Calculated properties

crystal; symmetry; system; method; remark; d(V–O) for the 3 closest O atoms [Å]; radial force constant k_r between V and each of its 3 nearest O neighbours [eV/Å²]; interatomic distance r(V–O) to the 4th closest O atom [Å]; bond-stretching force constant k between V and its 4th closest O atom [eV/Å²]; interatomic distance r(V–O) to the 5th closest O atom [Å]; bond-stretching force constant k between V and its 5th closest O atom [eV/Å²]
ZnInGaO4; R3m; vanadium dopant on a Zn site, ordered cell, defect charge +1, 2S = 2; HSE06; its small supercell probably lowers the symmetry; 1.92; 10.1; 2.00; 4.9; 2.22; 0.1